{"compound": "the reaction SiH3SiH2SiH2* → SiH2SiH2* + SiH3* on Si-terminated hexagonal MoSi2(10-11)", "method": "harmonic transition-state theory on RPBE//rev-vdW-DF2", "remark": "only an estimate, as no saddle converged; further bonds break past the saddle", "base-10 logarithm of the per-site reverse rate constant in s⁻¹ at 300 °C and unit coverages": -0.6}
{"compound": "loss of one H atom from adsorbed CH3CH2CH2CH3 to the Ru(10-15) surface, leaving CH3CH2CH2CH2* and H*", "method": "harmonic transition-state theory on RPBE//rev-vdW-DF2", "base-10 logarithm of the per-site reverse rate constant in s⁻¹ at 300 °C and unit coverages": 4.8, "log10 of the probability of reaction per surface impingement from the gas at 300 °C": -10.6}